DFT results

## orthorhombic CsLiPm<sub>2</sub>S<sub>4</sub> (space group Cmcm, no. 63)
r2SCAN+rVV10 results
splitting of the top two valence bands: 0.00 eV

## Ca5TiN4F2 (space group Amm2)
DFT-r2SCAN results
splitting of the top two valence bands: 0.00 eV

## monoclinic Ca<sub>5</sub>Ti<sub>2</sub>N<sub>6</sub> (space group C2/c, no. 15)
DFT-r2SCAN results
splitting of the top two valence bands: 0.00 eV

## orthorhombic Na<sub>3</sub>BaSr<sub>2</sub>Sb<sub>2</sub>As (space group Amm2, no. 38)
r2SCAN+rVV10 results
splitting of the top two valence bands: 0.16 eV

## trigonal KMgRhCl<sub>6</sub> (space group P312, no. 149)
r2SCAN+rVV10 results
splitting of the top two valence bands: 0.00 eV

## monoclinic CaNb<sub>2</sub>O<sub>6</sub> (space group C2/m, no. 12)
DFT-r2SCAN results
splitting of the top two valence bands: 0.07 eV

## Th2N2Se (space group P63/mmc)
DFT-r2SCAN results
splitting of the top two valence bands: 0.00 eV

## monoclinic Tl₃Pr₂DyTe₆ (space group #12)
r2SCAN+rVV10 results
splitting of the top two valence bands: 0.89 eV

## triclinic NaMg<sub>2</sub>V<sub>3</sub>O<sub>10</sub> (space group P-1, no. 2)
DFT-r2SCAN results
splitting of the top two valence bands: 0.17 eV

## Ba2(TeO2)(TeO3) (space group Pm)
DFT-r2SCAN results
splitting of the top two valence bands: 2.63 eV

## HgCdS2 (space group Pna21)
r2SCAN+rVV10 results
splitting of the top two valence bands: 0.00 eV

## Ge2Ta2O7 (space group Cmc21)
DFT-r2SCAN results
splitting of the top two valence bands: 0.12 eV

## Pb5SnSe6 (space group C2/m)
r2SCAN+rVV10 results
splitting of the top two valence bands: 0.54 eV

## monoclinic C<sub>7</sub>H<sub>5</sub>ONS (space group P2<sub>1</sub>, no. 4)
r2SCAN+rVV10 results
splitting of the top two valence bands: 0.00 eV

## orthorhombic Ac<sub>2</sub>NBr<sub>3</sub> (space group Ibam, no. 72)
r2SCAN+rVV10 results
splitting of the top two valence bands: 0.04 eV

## trigonal FrRb<sub>2</sub>I<sub>3</sub> (space group P-3m1, no. 164)
r2SCAN+rVV10 results
splitting of the top two valence bands: 0.00 eV

## orthorhombic CaGaAlS<sub>4</sub> (space group Cmcm, no. 63)
DFT-r2SCAN results
splitting of the top two valence bands: 0.09 eV

## triclinic C<sub>17</sub>H<sub>19</sub>N (space group P-1, no. 2)
r2SCAN+rVV10 results
splitting of the top two valence bands: 0.00 eV

## triclinic C<sub>19</sub>H<sub>15</sub>BrO<sub>3</sub> (space group P-1, no. 2)
r2SCAN+rVV10 results
splitting of the top two valence bands: 0.09 eV

## TlSb3S5 (space group P21/c)
r2SCAN+rVV10 results
splitting of the top two valence bands: 0.00 eV

## Fr2HBr (space group R-3m)
r2SCAN+rVV10 results
splitting of the top two valence bands: 1.75 eV

## Ba2SrS3 (space group Immm)
r2SCAN+rVV10 results
splitting of the top two valence bands: 0.00 eV

## orthorhombic Ta<sub>2</sub>Pt<sub>3</sub>Se<sub>8</sub> (space group Pbam, no. 55)
DFT-r2SCAN results
splitting of the top two valence bands: 0.00 eV

## monoclinic BaLaBi<sub>2</sub>S<sub>6</sub> (space group P2<sub>1</sub>/c, no. 14)
r2SCAN+rVV10 results
splitting of the top two valence bands: 0.00 eV

## triclinic CaBi<sub>2</sub>B<sub>4</sub>O<sub>10</sub> (space group P-1, no. 2)
DFT-r2SCAN results
splitting of the top two valence bands: 0.17 eV

## tetragonal K<sub>2</sub>AlH<sub>4</sub>F (space group P4/mmm, no. 123)
DFT-r2SCAN results
splitting of the top two valence bands: 2.56 eV

## cubic SrO (space group Pm-3m, no. 221)
DFT-r2SCAN results
splitting of the top two valence bands: 0.00 eV

## trigonal AgC<sub>2</sub>N<sub>3</sub> (space group P3<sub>1</sub>21, no. 152)
r2SCAN+rVV10 results
splitting of the top two valence bands: 0.00 eV

## K2ScIO6 (space group R-3m)
DFT-r2SCAN results
splitting of the top two valence bands: 0.42 eV

## Cs4ZnH6 (space group Cm)
r2SCAN+rVV10 results
splitting of the top two valence bands: 0.18 eV

## C3H4KN3O4 (space group C2/m)
r2SCAN+rVV10 results
splitting of the top two valence bands: 0.00 eV

## C3H8MgN2O6 (space group P212121)
r2SCAN+rVV10 results
splitting of the top two valence bands: 0.00 eV